r2SCAN predicts that Be2SnGeP4 (I-4, no. 82) has a volume of 18.7 Å³/atom. r2SCAN gives the (01-12) surface of NiIr2F9 (P321) (ending in half a plane of NiF over F) a work function of 7.16 eV. r2SCAN predicts that a (001) slab of YCuSb2 (P4/nmm, no. 129) (outermost layer 2 Sb, subsurface Y) has a work function of 5.09 eV. r2SCAN predicts that a (10-11) slab of Co2Sn3Te3 (R-3, no. 148) (outermost layer a half layer of Sn2Te2, subsurface SnTe2) has an outer atoms move out from slab middle (Te) of 0.15 Å and an outer atoms move out from slab middle (Sn) of 0.08 Å. r2SCAN predicts that a (01-12) slab of InMo6S8 Chevrel phase (outermost layer S, subsurface a half layer of S and Mo) has a tensile surface stress averaged over directions of 0.1 N/m. r2SCAN with HSE06 band edges gives Pr on Bi's site in Bi3In5S12 (C2/m) (site 4i at 0.32 0 0.77, in the growth that favours it most) a formation energy with Fermi level in mid gap of 0.01 eV. r2SCAN predicts that Ce2CrN3 (Immm) has a nearest neighbours (Cr–N) of 1.92 Å and a nearest neighbours (Ce–N) of 2.34 Å. HSE06 predicts that a (101) slab of tetragonal spinel CuCr2O4 (outermost layer a half layer of Cr, subsurface Cu, from the bulk band edges) has an ionization energy of 5.40 eV. r2SCAN predicts that a (112) slab of YRhPtSi2 (P4/nmm, no. 129) (outermost layer PtSi, subsurface Y2Rh2Si2) has a surface energy of 1.55 J/m2. r2SCAN+U gives a (010) slab of SrCaCo(PO4)2 (P-1, no. 2) (outermost layer O, subsurface O (out of PO), a half layer of O, P (out of PO) and Co) a filled surface states above valence top of 0.47 eV and a tensile surface stress averaged over directions of -0.3 N/m. r2SCAN with HSE06 band edges predicts that P(C) in Al5C3N (P6_3/mmc, no. 194) (site 2a at 0 0 0, in the growth that favours it most) has a formation energy with Fermi level at valence band top (charge +1) of -0.33 eV and a formation energy with Fermi level at valence band top (charge 0) of 1.97 eV. r2SCAN gives Ta hopping between interstitial positions in Si (diamond-cubic, q=+1, unpaired electrons: 2) a migration barrier (in all three dimensions) of 2.34 eV. r2SCAN+rVV10 with HSE06 band edges gives Al(Cu) in chalcopyrite CuAlTe2 (in the growth that favours it most) (remark: further charges may be stable) a formation energy with Fermi level in mid gap of 2.16 eV. r2SCAN+rVV10 predicts that a (100) slab of MgCd3S4 (P-43m, no. 215) (outermost layer a half layer of Cd, subsurface 2 S, from the bulk band edges) has an electron affinity of 4.00 eV. HSE06 predicts that Ca on Hf's site next to Ti on Hf's site in monoclinic HfO2 (P21/c) (remark: the host may rearrange around Ca_Hf–Ti_Hf(0)) has a transition level above valence band (0/-2) of 1.27 eV and a transition level below conduction band (0/-2) of 4.42 eV. r2SCAN+rVV10 gives Ce2NI3 (C2/m) a net moment of 0.00 μB/atom.